Calculated properties

When W4Nb7Mo [I4/mmm, tetragonal] is calculated with SevenNet-l3i5 (machine-learned potential), the elastic stiffness coefficient c44 is 37.28 GPa, the ν (Hill average) is 0.412, the polycrystalline longitudinal sound velocity is 4.863 km/s, the polycrystalline shear wave velocity is 1.877 km/s and the Debye temperature ΘD from the average sound velocity is 245.1 K. We ran r2SCANh on InGaS2 [P21/m] (+2.4% biaxial strain in the (010) plane, other dimensions held) and found that its computed E_gap is 1.7 eV. When ScPt2Si2 [I4/mmm] is calculated with HSE06 hybrid DFT, the average volume per atom is 16 Å³/atom. When CdAlPSe [R3m, rhombohedral] is calculated with PET-OMat-S (machine-learned potential) (remark: without LO-TO splitting), the ω_max(Γ) is 388 1/cm. When SrNiSi [P4/nmm, tetragonal] is calculated with BEEF-vdW, the near-Fermi-level density of states (DOS, window half-width ≈ 0.4 eV) is 0.714 states/eV per atom. When Co3In2Ge [Cmmm, orthorhombic] is calculated with vdW-DF2, the ΔHf is 0.3 eV per atom. When RbNa2AgO2 [Pnnm, orthorhombic] is calculated with r2SCAN+D3(BJ) (remark: doubtful: it includes the strain energy of another functional's geometry), the ΔHf is -1.1 eV per atom. When FeIr2Al3 [P4/mmm, tetragonal] is calculated with HSE06 hybrid DFT, the average volume per atom is 13 Å³/atom. When Sc4FeRu3In4 [Imm2, orthorhombic] is calculated with r2SCAN meta-GGA, the bulk modulus K is 120 GPa. When Cs2AuF [R-3m, rhombohedral] is calculated with WC, the average volume per atom is 34 Å³/atom. When magnesium selenide [P4_2/mnm, tetragonal] (-0.8% biaxial strain in the (100) plane) is calculated with CHGNet 0.3.0 (machine-learned potential), the E_strain is -3.527 meV atom⁻¹ and the average in-plane stress (σxx + σyy)/2 (tensile > 0) is 0.340 GPa. We ran DFT (PBEsol) on AgCuAl2 [Cmme, orthorhombic] and found that its intrinsic resistivity at 300 K is 10 μΩ·cm.